| crystal | symmetry | system | expt. | functional | remark | work function [eV] |
|---|---|---|---|---|---|---|
| Cu | Fm-3m | (111) surface, 16.5 Å film | work function = 4.86 eV (single crystal, (111) face, photoelectric) | r2SCAN+D3(BJ) | - | 4.85 |
| Co2GeSi | P21 | (001) surface, 9.0 Å film | - | r2SCAN | - | 4.58 |
| Sb2Te3 | - | Si substituting for Sb in a sheet, 12.5% Si | - | PBE | - | 4.83 |
| ordered NbS₀.₅Se₁.₅ | - | isolated sheet | - | WC | - | 5.71 |
| hafnium(III) nitride (HfN) | P6₃/mmc | (10-10) facet, film thickness 5.4 Å | HfN (Fm-3m): work function = 3.7 eV | PBE | doubtful | 3.27 |
| (110)-oriented CsCl-type AuLu surface | - | film thickness 5.0 Å | - | r2SCAN | - | 3.57 |
| In₂Sr | - | (10-10)-oriented slab, approx. thickness 9 Å, Bi instead of the outermost In | - | WC | - | 4.04 |
| (11-20)-oriented PdCo surface | P-6m2 | film thickness 5.3 Å | - | PBEsol | - | 4.65 |
| nickel disilicide (NiSi₂) | I4/mcm | (100) facet, film thickness 8.2 Å | NiSi2 (Fm-3m): work function = 5.03 eV | r2SCAN | - | 4.98 |
| CoTe2 | Pnnm | (010) surface, 12.4 Å film | - | r2SCAN | - | 4.84 |
| Sn2Si3C2Ge3 | R3m | (11-20) surface, 7.5 Å film | - | r2SCAN | doubtful | 4.53 |
| diplatinum silicide (Pt₂Si) | Pnma | (010) facet, film thickness 5.5 Å | Pt2Si (I4/mmm): work function = 5.6 eV | PBEsol | - | 5.03 |
| (100)-oriented Pt2Mo-type Ni₂V surface | Immm | film thickness 6.2 Å | - | PBE | - | 4.01 |
| (110)-oriented B1 indium mononitride surface | - | film thickness 9.9 Å | - | r2SCAN | - | 4.52 |
| (11-20)-oriented PtRu surface | P-6m2 | film thickness 5.5 Å | - | r2SCAN | - | 4.93 |
| TaNb2CN2 | Imm2 | (010) surface, 8.8 Å film | - | LDA | - | 3.58 |